crystal & case & functional & remark & initial-state oxygen 1s core-electron binding energy minus its mean value in the film without defects [eV] & initial-state oxygen 1s core-electron binding energy minus that of the same atom without the defect [eV] \\
\hline
amorphous InGaZnO$_{4}$ cooled from the melt at 3 K/ps & O atom (bonded to 2 In, 1 Ga and 1 Zn; 2.87 Å from the defect) at an O vacancy holding two H (charge 0; as two H on metals; the missing O was bonded to 2 In and 1 Ga; nearest metals Ga at 1.9 Å, In at 2.0 Å, In at 2.5 Å, Zn at 3.1 Å and Ga at 3.4 Å) & r²SCAN & not checked against measurements; a learned potential made the glass; with the core hole its sign may differ & 0.31 & -0.05 \\